DFT results

HSE06 run on cubic Al₂CuNi in Fm-3m, Fe substitutional on Al, 1 in 16 finished: electronic density of states near the Fermi level (within about 0.4 eV) = 0.215 states/eV per atom, electron spin polarization in an energy window around EF = -8.80 %, total spin moment per cell = 3.72 μ_B, maximum spin magnetic moment on a single atom = 3.337 μ_B
PBEsol run on tetragonal Co₃PtIr₂ in P4/mmm finished: electronic density of states near the Fermi level (within about 0.4 eV) = 1.321 states/eV per atom, electron spin polarization in an energy window around EF = -10.71 %, arithmetic mean of the Voigt and Reuss shear moduli = 164.7 GPa, Hill Young's modulus EH = 414.1 GPa, elastic stiffness c11 = 563.4 GPa, elastic stiffness c12 = 121.2 GPa
LDA (VWN)+SOC run on tetragonal ScYMg₁₄ in P4/mmm, In substitutional on Mg (next to 8 Mg), 3.57% In finished: electronic density of states near the Fermi level (within about 0.4 eV) = 0.542 states/eV per atom
r2SCAN+D3(BJ)-ATM run on monoclinic MoNb₂S₅Se in Cm finished: electronic density of states near the Fermi level (within about 0.4 eV) = 0.607 states/eV per atom
PBEsol run on orthorhombic Au₅Pd₅Sr₂ in Pmmm finished: electronic density of states near the Fermi level (within about 0.4 eV) = 0.483 states/eV per atom
r2SCAN+SOC run on orthorhombic Pd₄Pt₂B in Fddd, neutral Pd vacancy, 28-atom cell finished: electronic density of states near the Fermi level (within about 0.4 eV) = 0.853 states/eV per atom
rev-vdW-DF2 run on monoclinic NbTaN in Cm finished: electronic density of states near the Fermi level (within about 0.4 eV) = 0.407 states/eV per atom
r2SCAN+SOC run on WPt8 in I4/mmm, Ag substituting for Pt (next to 10 Pt and 2 W), 1 in 24 finished: electronic density of states near the Fermi level (within about 0.4 eV) = 0.724 states/eV per atom